Q: What does transition-state theory on ωB97M-V//r2SCAN+rVV10 give for the reaction O-H* + ZnEt2 → O-ZnEt* + C2H6 (ZnEt2 = diethylzinc) at a full inhibitor layer of aniline (bound by aniline + OH* → C6H6N* + H2O; 4.2 per nm²) on amorphous HfO$_{2}$ surface bearing 6.7 OH groups per nm² (1.19 nm² supercell, gas pressure 10 Pa) (remark: not checked against measurements; one patch of a glass that a learned potential made; with estimated vibrations)?
A: The log10 of the net rate per site in s⁻¹ at 150 °C, for this reaction in the absence of competing ones is -11.0, the log10 of the net rate per site in s⁻¹ at 250 °C, for this reaction in the absence of competing ones is -9.3 and the log10 of the net rate per site in s⁻¹ at 350 °C, for this reaction in the absence of competing ones is -8.1.

Task: estimate the transition-state theory on r2SCAN+rVV10 result for the reaction [C6H5O]* + MoCl5 → Cl* + [C6H5O]MoCl4* at a full inhibitor layer of phenol (bound by phenol → C6H5O* + ½ H2; 2.7 per nm²) on clean (110) surface of tungsten (1.48 nm² supercell, gas pressure 10 Pa) (remark: not checked against measurements; with estimated vibrations).
Answer: log10 of the net rate per site in s⁻¹ at 250 °C, for this reaction in the absence of competing ones 4.1, log10 of the net rate per site in s⁻¹ at 400 °C, for this reaction in the absence of competing ones 4.1 and log10 of the net rate per site in s⁻¹ at 550 °C, for this reaction in the absence of competing ones 4.0

Q: What does transition-state theory on rev-vdW-DF2//r2SCAN+rVV10 give for the reaction [C4H9S]* + MoCl5 → Cl* + [C4H9S]MoCl4 at a full inhibitor layer of butanethiol (bound by BuSH → C4H9S* + ½ H2; 5.9 per nm²) on clean (100) surface of copper (1.01 nm² supercell, gas pressure 10 Pa) (remark: not checked against measurements; a lower path may exist; an inhibitor lifts off the surface, over an unknown barrier; each molecule is taken to wait as the bound ion; from a constrained structure, not a true saddle; includes a rearrangement of the surface; other bonds change too; the adsorbed precursor is ionized, so this holds only at about one per cell; the top may be a constrained point on the way into the layer; with estimated vibrations)?
A: The log10 of the net rate per site in s⁻¹ at 250 °C, for this reaction in the absence of competing ones is -10.6, the log10 of the net rate per site in s⁻¹ at 400 °C, for this reaction in the absence of competing ones is -8.4 and the log10 of the net rate per site in s⁻¹ at 550 °C, for this reaction in the absence of competing ones is -7.0.

Task: estimate the transition-state theory on optB88-vdW//r2SCAN+rVV10 result for the reaction NiCp2 → C10H9Ni* + H* (by C-H scission, with the H going to the surface's N; NiCp2 = bis(cyclopentadienyl)nickel) on TiN (100), bare (1.16 nm² supercell, gas pressure 10 Pa) (remark: r2SCAN+rVV10 missed its lab check on sticking probabilities; a higher saddle may lie on the way; a lower path may exist; the adsorbed molecule has a nearly broken bond; the product can fall back, so it assumes a further step that takes 1 s; with estimated vibrations).
Answer: log10 of the net rate per site in s⁻¹ at 150 °C, for this reaction in the absence of competing ones -11.0, log10 of the net rate per site in s⁻¹ at 250 °C, for this reaction in the absence of competing ones -8.9, log10 of the net rate per site in s⁻¹ at 350 °C, for this reaction in the absence of competing ones -7.5 and log10 of the net rate per site in s⁻¹ at 450 °C, for this reaction in the absence of competing ones -6.4

Q: What does transition-state theory on ωB97M-V//r2SCAN+rVV10 give for the reaction [C8H17O3P]H* + HfCl4 → [C8H17O3P]HfCl3* + HCl at a full inhibitor layer of octylphosphonic acid (bound by OctPO3H2 + OH* → PC8H18O3* + H2O; 4.1 per nm²) on amorphous SiO$_{2}$ surface bearing 4.1 OH groups per nm² (1.45 nm² supercell, gas pressure 10 Pa) (remark: not checked against measurements; a chelated product may be lower; a higher saddle may lie on the way; from a constrained structure, not a true saddle; one patch of a glass that a learned potential made; the separated products may be too high; the slab has a lower form; the top may be a constrained point on the way into the layer; with estimated vibrations)?
A: The log10 of the net rate per site in s⁻¹ at 150 °C, for this reaction in the absence of competing ones is -0.1, the log10 of the net rate per site in s⁻¹ at 250 °C, for this reaction in the absence of competing ones is -0.2 and the log10 of the net rate per site in s⁻¹ at 350 °C, for this reaction in the absence of competing ones is -0.2.

Task: estimate the transition-state theory on rev-vdW-DF2//r2SCAN+rVV10 result for the reaction [C6H5O]* + Ru(tmm)(CO)3 → [C6H5O]Ru(tmm)(CO)2* + CO (Ru(tmm)(CO)3 = tricarbonyl(trimethylenemethane)ruthenium) at a full inhibitor layer of phenol (bound by phenol → C6H5O* + ½ H2; 2.5 per nm²) on clean (0001) surface of ruthenium (1.57 nm² supercell, gas pressure 10 Pa) (remark: not checked against measurements; with estimated vibrations).
Answer: log10 of the net rate per site in s⁻¹ at 150 °C, for this reaction in the absence of competing ones -16.7, log10 of the net rate per site in s⁻¹ at 250 °C, for this reaction in the absence of competing ones -13.8 and log10 of the net rate per site in s⁻¹ at 350 °C, for this reaction in the absence of competing ones -11.7